First-principles data

We ran r2SCAN on Mn at the Σ9 (114)[1-10] symmetric tilt grain boundary in fcc Cu (0.92 solute atoms per nm²) (remark: this method missed its lab check; a lower structure may exist) and found that its ΔE_seg of the lowest-energy segregation site vs. the most stable bulk Cu site (negative = favourable) is -0.29 eV.